Computed values

ordered W0.25Mo0.75S1.5Se0.5 (Cm), biaxially strained by +3% in the (100) plane by r2SCAN+D3(BJ) => maximum first-shell bond length around tungsten 2.545 Å, strain component in the direction normal to (100) -1.134 %
Bi2MnO2F5 (P-1) by r2SCAN meta-GGA => maximum spin magnetic moment on a single atom 3.740 μ_B
In4AlBPAs5 (Cm) by GGA-PBEsol => average distance from the B site to its 4 nearest neighbors 2.194 Å
SnSi2Ge3 (Imm2), uniaxially strained by -3% along [010] by GGA-PBEsol => unit-cell parameter a 4.048 Å, b 11.76 Å, c lattice constant 5.792 Å, D_calc 4.733 g/cm³, nearest-neighbor distance averaged over all atoms 2.409 Å, shortest Sn–neighbor distance in the first coordination shell 2.592 Å
MgZn2O3 (P3m1) by GGA-PBEsol (remark: doubtful) => εs 8.4
ordered AuCl0.5Br0.5 (I41md), biaxially strained by -3.6% in the (001) plane by PBE0@PBE => calculated minimum direct band gap 3.499 eV
VMoSe3Te (P3m1), using the WMoSe3Te cell parameters by r2SCAN meta-GGA => calculated energy gap 0.00 eV
pyrite-type ruthenium disulfide by GW (G0W0@PBE) => calculated energy gap 0.53 eV; vs measured: band gap 1.4 eV (laurite, approximate value)
TaW4 (C2/m), -2.4% biaxial strain in the (001) plane by GGA-PBE => average volume per atom 16.0 A^3/atom
Zn4S3Se (Pm) by GGA-PBEsol => effective mass of electrons 0.15 m0
CsCeO2 (P4/mmm), uniaxially strained by -1% along [001] by DFT-LDA => net magnetization 0.06 Bohr magnetons per atom
CoNi5O8 (F-43m) by r2SCAN meta-GGA => net magnetization 0.07 Bohr magnetons per atom
TaMo3 (Immm) by SevenNet-l3i5 (machine-learned potential) => average volume per atom 16.4 A^3/atom
PbFCl-type BaFI, uniaxially strained by +0.8% along [100] by GGA-PBEsol => E_strained − E_unstrained 0.173 meV/atom, uniaxial stress σ (positive in tension) 0.312 GPa
ordered Ba0.5Sr0.5ZrO3 (P4/mmm) by r2SCAN meta-GGA (remark: doubtful: it includes the strain energy of another functional's geometry) => energy relative to the I-42m phase 10.21 meV/atom
ordered ScGa0.5Al0.5O3 (R3) by SCAN (remark: doubtful) => hole effective mass (harmonic mean over directions) 1.095 m0
ordered Sn0.5Ge0.5Bi2Te4 (C2/m), biaxially strained by -0.75% in the (001) plane by GGA-PBE => mean density of states in a window of roughly ±0.4 eV centred on EF 0.448 states/eV per atom
RhNi2Al3 (P-3m1) by SevenNet-l3i5 (machine-learned potential) => elastic stiffness constant C44 30.16 GPa, Hill-averaged Poisson ratio 0.396, longitudinal wave speed cL in a polycrystal 5.700 km/s, aggregate shear-wave velocity VS 2.369 km/s, ΘD (elastic) 342.4 K
Co2OS (R3m) by GGA-PBEsol (remark: doubtful: it includes the strain energy of another functional's geometry) => formation energy -0.29 eV atom⁻¹
ordered Hf0.5Zr0.25Ti0.25O2 (P-4m2), biaxially strained by +2.4% in the (001) plane by DFT-LDA => unit-cell parameter a 3.999 Å, c lattice constant 9.940 Å, D_calc 6.520 g/cm³, nearest-neighbor distance averaged over all atoms 2.018 Å, shortest Zr–neighbor distance in the first coordination shell 2.062 Å, strain component in the direction normal to (001) -2.891 %
InCrCN (P4/mmm) by SevenNet-0 (machine-learned potential) => Hill shear modulus 65.23 GPa, Young's modulus E in the Hill approximation 176.2 GPa, elastic stiffness constant C11 295.6 GPa, elastic stiffness constant C12 130.5 GPa, elastic stiffness constant C13 131.2 GPa, elastic stiffness constant C33 406.8 GPa
Ti4In2NO (P-3m1) by GGA-PBE (remark: doubtful: it includes the strain energy of another functional's geometry) => formation energy -1.18 eV atom⁻¹
FeSi-type osmium monosilicide, biaxially strained by +2% in the (111) plane by GGA-PBEsol (remark: without LO-TO splitting) => top zone-centre optical mode 484 cm^-1
Cu2NiSe3 (P-6m2), at a pressure of 1.5 GPa by GGA-PBE => unit-cell parameter a 3.970 Å, c lattice constant 17.21 Å, D_calc 5.976 g/cm³, nearest-neighbor distance averaged over all atoms 2.352 Å, shortest Se–neighbor distance in the first coordination shell 2.292 Å, maximum first-shell bond length around selenium 2.468 Å
ideal β-cristobalite GeO2 (Fd-3m) by SCAN => calculated energy gap 3.14 eV; vs measured: GeO2 (rutile, P42/mnm): optical gap 5.35 eV (direct-allowed transition)
AlSc2N3 (Immm), at a pressure of 6 GPa by vdW-DF => calculated minimum direct band gap 1.687 eV
GaAlNAs (P3m1) by DFT-LDA => formation energy -0.50 eV atom⁻¹
LiSnNO (Pca21) by GGA-PBEsol => calculated energy gap 1.50 eV
norsethite BaMgC2O6 (R-3c), at a pressure of 12 GPa by GGA-PBEsol => effective mass of electrons 1.01 m0
B2 ZrRu (Pm-3m), biaxially strained by -1.2% in the (001) plane by DFT-LDA (remark: without LO-TO splitting) => top zone-centre optical mode 202 cm^-1
GeSSe (Cc), uniaxially strained by -1% along [001] by GGA-PBE => unit-cell parameter a 8.337 Å, b 8.465 Å, c lattice constant 6.106 Å, D_calc 3.720 g/cm³, nearest-neighbor distance averaged over all atoms 2.304 Å, shortest Se–neighbor distance in the first coordination shell 2.393 Å; vs measured: unstrained GeSSe (α): density 4 g/cm³
CdZn4S5 (I-4m2), +3% biaxial strain in the (110) plane, other dimensions held by PET-MAD-S 1.6 (machine-learned potential) => E_strained − E_unstrained 17.25 meV/atom, avg. in-plane stress (+ = tension) 4.167 GPa